Crystal, Space group, Case, Functional, Remark, Result
manganese, "Pm3̄n, #223", -, SOGGA, -, density of states within about 0.2 eV of the Fermi level 1.692 states/eV per atom
ordered Hg₀.₆Zn₀.₄Se₀.₄Te₀.₆(010) surface, "Cm, #8", thickness t = 6.5 Å, GGA-PBEsol, -, ionization energy 5.1 eV
Al₃Co₆Ni₂Rh, "Fmmm, #69", -, GGA-PBEsol, doubtful: it relaxed to a cell whose proportions differ from the given one's by over 8%, density of states within about 0.4 eV of the Fermi level 1.195 states/eV per atom; spin polarisation near the Fermi level -45.90 %; largest spin moment on one atom 1.321 μB
Rh2Ga5, P-1, "neutral Rh vacancy, 28-atom cell, Ga-rich", HSE, doubtful: it includes the strain energy of another functional's geometry, formation energy 0.5 eV
AuGa₃V₁₂, "Pmmm, #47", "neutral vanadium-site vacancy (site 3 of 5), 32-atom supercell", r²SCAN, -, mean outward shift of the defect site's first shell of neighbours -0.009 Å; largest shift of a host atom 0.069 Å
Co₂Ge₂Ni(112̄0) surface, "P6̄m2, #187", thickness t = 7.7 Å, r²SCAN, not the ground state, mean distance to the nearest neighbour 2.346 Å; distance between the film's outermost nuclei 6.152 Å; shortest distance between two atoms 2.217 Å
Cu2Ru3O8, C2/m, "(100) surface, 14.1 Å film", r²SCAN, -, density of states within about 0.2 eV of the Fermi level 0.379 states/eV per atom; spin polarisation near the Fermi level -66.52 %; largest spin moment on one atom 1.190 μB
bandylite (BClCuH₄O₄), -, "neutral Cu-site vacancy, relative to the pure elements, supercell of 44 atoms", HSE, doubtful: it includes the strain energy of another functional's geometry, formation energy 5.8 eV
Fe₃MnNi(110) surface, "I4mm, #107", thickness t = 7.9 Å, HSE, -, calculated band gap 0.0 eV
FeHf₂In, "P4/mmm, #123", -, WC, -, density of states within about 0.4 eV of the Fermi level 0.896 states/eV per atom
Ba₂HfOS₃(010) surface, "Immm, #71", thickness t = 5.0 Å, TM, -, calculated band gap 2.7 eV
orthorhombic lanthanum gallate, -, "Se-on-Ga substitution, on 1 of 8 sublattice sites", r²SCAN+D4, -, net spin moment of the cell 1 μB; largest spin moment on one atom 0.313 μB
hexagonal BiPO4, P3121, "Sb substituting for P, 1 in 6", r²SCAN, -, lattice constant a 7.068 Å; lattice constant c 6.596 Å; mean distance from the doped site to its 4 nearest neighbours 1.867 Å; change in volume per atom 4.263 %
AlAu₂Ca(112̄0) surface, "R3̄m, #166", thickness t = 8.9 Å, rev-vdW-DF2, -, work function 4.3 eV
magnesium cyanamide, "P6₃/mmc, #194", "B-on-C substitution, x_B = 12.5%", DFT-LDA, -, calculated widest gap near the Fermi level 3.398 eV; calculated gap between filled and empty levels 0.000 eV
Ca₃LaPt₈, "Cm, #8", "Y-on-Ca substitution (next to 4 Ca and 12 Pt), on 1 of 9 sublattice sites", r²SCAN+SOC, doubtful: it includes the strain energy of another functional's geometry, substitution energy -0.6 eV